CuAlI$_{3}$Br (Cm), under 1 GPa pressure by PBE+D3(BJ) => harmonic mean of the directional hole effective masses 0.811 mₑ
ordered CuIn$_{0.5}$Al$_{0.5}$O$_{2}$ (P$\bar{3}$m1) by r2SCAN (remark: doubtful) => harmonic mean of the directional hole effective masses 3.313 mₑ